| Crystal | Space group | System | Functional | Result | measured |
|---|---|---|---|---|---|
| MnCo2H3 | Cmmm | - | r2SCAN meta-GGA | density 7.28 g/cm³; cohesive energy 3.29 eV/atom; states at Fermi level 0.26 per eV per atom | - |
| Ti3N3IBr2 | Pmmn | spin-unpolarized | r²SCAN+rVV10 | density 4.54 g/cm³; cohesive energy 5.28 eV/atom | - |
| CsNiWCl6 | P-6m2 | - | r²SCAN+U+rVV10 | density 3.67 g/cm³; energy above competing phases 52 meV/atom | - |
| cerium disilicide | I41/amd | - | r2SCAN meta-GGA | density 5.34 g/cm³; energy above competing phases -15 meV/atom; cohesive energy 5.11 eV/atom; states at Fermi level 0.71 per eV per atom | density 5.31 g/cm³ (body-centred tetragonal) |